Simulation summary

Compound & Case & Theory & e²qQ/h for ⁶⁹Ga [MHz] & Local spin population from Voronoi analysis [electrons] \\
\hline
hexagonal GaN & Na atom occupying a Ga lattice site (NaGa), charge +1, spin 3/2, about C3v symmetry, nucleus: Ga with 4 N at 1.93 to 1.94 Å, 1.94 Å from the atom with the most spin, mean of 6 alike & PBEsol on HSE06 geometries & 9.45 & -0.001 \\